DFT results

Q: What does LDA give for ordered PbS0.5Se0.5 in Pmn2_1?
A: The average volume per atom is 25.8 A^3/atom.

Task: estimate the HSE06@PBE result for SnGeSeTe in Pm.
Answer: calculated E_gap 0.81 eV

Q: What does MACE-MPA-0 (machine-learned potential) give for ordered In0.5Al0.25Ga0.25As in Pm (m/n superlattice, m = 1, n = 1)?
A: The average volume per atom is 26.6 A^3/atom.

Task: estimate the LDA result for ordered W0.5Mo0.5SeS in P-6m2 (m/n superlattice, m = 2, n = 2).
Answer: average volume per atom 18.2 A^3/atom

Q: What does GGA-PBE give for La3Pb in Pm-3m?
A: The density of states within about 0.4 eV of the Fermi energy is 1.214 states/eV per atom.

Q: What does GGA-PBE give for ScHgInC2 in P-4m2?
A: The density ρ is 7.202 g/cm3, the mean nearest-neighbor separation is 2.420 Å, the lattice parameter a is 3.961 Å, the unit-cell edge length c is 5.649 Å and the average nearest-neighbor distance around Hg (CN = 10) is 2.687 Å.

Task: estimate the r2SCAN+D4 result for a sheet of BiSbTe3 (remark: doubtful).
Answer: CBM depth below vacuum 4.12 eV

Task: estimate the GGA-PBEsol result for a sheet of CoTe2 (cobalt ditelluride).
Answer: E_vac − E_F 4.98 eV

Q: What does RPBE give for Li4Cu2GeSb in P-4m2 (1 + 1 superlattice)?
A: The calculated E_gap is 0.00 eV.

Task: estimate the GGA-PBEsol result for InGa2AlP4 in Pm.
Answer: hole effective mass (harmonic mean over directions) 0.231 m_e

Task: estimate the r2SCAN+SOC result for ordered ThNBr0.5Cl0.5 in P2_1/m (m/n superlattice, m = 2, n = 2).
Answer: formation enthalpy -2.36 eV atom⁻¹

Task: estimate the LDA result for CaPbSn2F4I4 in P4mm (m/n superlattice, m = 1, n = 1).
Answer: elastic constant C33 27.35 GPa, elastic constant C44 15.02 GPa and polycrystalline Poisson's ratio ν (Hill average) 0.282